Crystal  Symmetry  Case  Functional  Remark  Result
Sn₆Rh₄La  I4̄2m, no. 121  -  mTASK  -  DOS near E_F (about ±0.4 eV) 0.354 states/eV per atom
Cu₃Ti₅  P4/mmm, no. 123  Nb replacing Ti (Nb_Ti) (site 2 of 3), 1 in every 20 substituted  DFT (r2SCAN)  -  a-axis length 2.902 angstrom; c lattice constant 14.25 angstrom; average of the 12 shortest interatomic distances from the doping site 2.826 angstrom; change in average atomic volume 0.381 %
ZrCaLi₂As₄  P4mm, no. 99  -  optB88-vdW  -  DOS near E_F (about ±0.4 eV) 0.272 states/eV per atom
Sr2SnO4  Fddd  -  mBEEF  -  ΔE_f -2.57 eV atom⁻¹
wolframite-type MoFeO₄  P2/c, no. 13  -  PET-OMat-S (machine-learned potential)  -  compression modulus 120 GPa
Ga₃AsSb₂  Pmm2, no. 25  neutral vacancy on the As sublattice (V_As), 24-atom host supercell, chemical potentials taken from the elemental phases  hybrid DFT (HSE06)  doubtful: it includes the strain energy of another functional's geometry  defect formation energy 3.55 eV
InLaSr₂Te₄  P2/m, no. 10  -  CAM-B3LYP  -  calculated max. energy gap near E_F 3.015 eV; calculated energy gap between occupied and unoccupied states 3.015 eV
Al₂Si₂SO₅  Cm, no. 8  -  DFT (r2SCAN)  -  θ_D from the mean sound velocity 748.9 K